Simulation summary

[rVV10] Sn₃PtSSe₇ (Cm): shear modulus (Hill average) = 19.37 GPa, Young's modulus (Hill average) = 49.72 GPa, Poisson's ratio (Hill average) = 0.283